- wurtzite Al0.67Sc0.33N(0001) film sandwiched between two Pt(111) electrodes under short-circuit boundary conditions, 8 cation planes thick, ordered alloy with zigzag chains of the rarer cation, fcc Pt strained to fit the film, abrupt single-domain model, with 1/3 N removed and 1/3 O added for each outermost cation at its top interface, polarized toward the top interface: PBEsol with a finer k-mesh on r2SCAN+rVV10 geometries (remark: the same calculation in HSE06 missed its lab check) electron barrier (interface that the polarization points away from) 1.48 eV, electron barrier (interface that the polarization points toward) 1.18 eV, hole barrier (interface that the polarization points away from) 1.26 eV, hole barrier (interface that the polarization points toward) 1.55 eV
- adlayer of Al(CH3) on the Al termination of RuAl(100), cell cross-section 1.07 nm^2: r2SCAN+rVV10//rev-vdW-DF2 (remark: not checked against measurements; lies above a mixture of thinner and denser layers in rev-vdW-DF2) mean formation energy per adsorbate (1.9 per nm², against Al(s), CH4(g) and H2(g)) 0.42 eV, mean formation energy per adsorbate (2.8 per nm², against Al(s), CH4(g) and H2(g)) 0.35 eV, mean formation energy per adsorbate (3.7 per nm², against Al(s), CH4(g) and H2(g)) 0.33 eV, mean formation energy per adsorbate (5.6 per nm², against Al(s), CH4(g) and H2(g)) 0.31 eV